| Compound | Space group | System | Method | Result |
|---|---|---|---|---|
| Tb7RhI12 | R-3 | - | hybrid DFT (HSE06) | volume per atom 39.1 A^3/atom |
| ordered Hg$_{0.2}$Cd$_{0.8}$S | I$\bar{4}$, #82 | - | hybrid DFT (HSE06) | theoretical electronic band gap 1.73 eV |
| Ni$_{7}$Fe | Fm$\bar{3}$m, #225 | - | DFT (r2SCAN) | bulk modulus 215 GPa |
| In$_{3}$AsS$_{3}$ | Cm, #8 | - | r2SCAN+rVV10 | lattice thermal conductivity κ$_{a}$ at 300 K from r2SCAN BTE calculations 2.15 W/mK; κ$_{L}$ along b at 300 K (r2SCAN, phonon BTE) 3.62 W/mK; κ$_{ph}$ ∥ c (300 K, BTE, r2SCAN) 1.61 W/mK; thermal-conductivity-weighted median phonon mean free path at 300 K from r2SCAN BTE calculations 24.8 nm; Tr(κ$_{L}$)/3 of the isotopically pure material at 300 K (BTE, r2SCAN functional) 2.40 W/mK; four-phonon contribution to the total scattering rate of heat-carrying phonons at 300 K (BTE, r2SCAN) 37.0 % |
| BiNaTe$_{2}$ | Fd$\bar{3}$m, #227 | - | hybrid DFT (HSE06) | theoretical lowest direct bandgap 1.99 eV |
| Y6NiSi2S14 | P3 | - | DFT (r2SCAN) | volume per atom 20.6 A^3/atom |
| Ga$_{2}$PbO$_{4}$ | Ama2, #40 | temperature: 300 | Boltzmann equation in the hybrid HSE06 | mean phonon thermal conductivity at 300 K from Boltzmann transport with the HSE06 hybrid functional 0.987 W/mK; lowest directional lattice thermal conductivity at 300 K from the Boltzmann transport equation with HSE06 0.85 W/mK; lattice thermal conductivity anisotropy ratio κ$_{max}$/κ$_{min}$ at 300 K (BTE, HSE06) 1.31; HSE06 mean relative line width of the phonon modes at 300 K from the Peierls-Boltzmann equation 5.78 %; HSE06 BTE fraction of phonon thermal conductivity arising from intermode tunneling at 300 K 32.92 % |
| ordered As$_{2}$Te$_{1.5}$Se$_{1.5}$ | R3m, #160 | - | perturbation theory (r2SCAN) | ion-clamped dielectric constant passed to AMSET 33.0 |
| NiCoMg | Amm2, #38 | - | r2SCAN, quasi-harmonic to first order | α$_{V}$/3 at 300 K (r2SCAN) 12.7 ×10⁻⁶ K⁻¹; r2SCAN average linear TEC in the range 300–1000 K 13.7 ×10⁻⁶ K⁻¹; average Grüneisen parameter at 300 K (r2SCAN) 1.59; constant-volume thermal pressure coefficient at 300 K from the r2SCAN functional 4.70 MPa/K |
| Sc3SiN2 | P63/mmc | (21-30) surface | DFT (r2SCAN) | workfunction 2.39 eV |
| Al$_{5}$Pt$_{3}$Ce$_{2}$ | Cmc2$_{1}$, #36 | no spin | DFT (r2SCAN) | volume per atom 18.5 A^3/atom |
| kappa-Mo$_{4}$Zr$_{9}$B | - | - | DFT (r2SCAN) | ρ 7.30 g cm⁻³; signed distance to the hull of all other phases (positive above) 35 meV atom⁻¹; atomisation energy per atom 5.84 eV per atom; density of states at the Fermi energy 0.71 per eV per atom |
| NbO(AsO4) | P4/n | - | DFT (r2SCAN) | volume per atom 12.6 A^3/atom |
| zinc-blende Ge$_{0.5}$Si$_{0.5}$ | - | - | time-dependent r2SCAN | main EELS peak energy (TDDFT) 16.6 eV |
| Mn3Ir | P63/mmc | (10-13) surface | DFT (r2SCAN) | surface energy per unit area 1.97 J/m² |
| Au$_{6}$Sr$_{2}$Ge$_{3}$ | P$\bar{6}$2m, #189 | (30$\bar{3}$1) surface | DFT (r2SCAN) | surface energy per unit area 0.81 J/m² |